## corundum (Al₂O₃), Cu substituting for Al (Cu(Al)), charge state -2, off-center Cu, free-carrier scattering neglected, defect concentration 1×10²⁰ cm⁻³, directionally averaged
PBEsol (partly with r2SCAN force constants) + T-matrix and Boltzmann transport results
remark: the same calculation in r2SCAN missed its lab check on dopants that give free carriers; the defect's scattering is probably a little low; may not be converged in the phonon mesh
lattice thermal conductivity κ_L at 300 K for a boundary mean free path of 20 nm: 10.3 W/mK
lattice thermal conductivity κ_L at 300 K for a boundary mean free path of 100 nm: 15.6 W/mK
lattice thermal conductivity κ_L at 300 K for a boundary mean free path of 1000 nm: 21.9 W/mK

## arsenic–thallium neutral-atom pair in isolation, classical trajectories on the repulsive branch of the lowest potential curve found, at the stated c.m. energy
scalar-relativistic PBE0 results
remark: not checked against measurements
σ_m at 100 eV: 4.92 Å²
σ_m at 300 eV: 3.22 Å²
σ_m at 1000 eV: 1.85 Å²
σ_m at 3000 eV: 1.02 Å²